DFT results

Task: estimate the r2SCAN+rVV10 result for amorphous B0.7Na0.3O1.2 (remark: a learned potential made the glass).
Answer: avg. bond length 1.844 Å and ΔE_f -2.47 eV atom⁻¹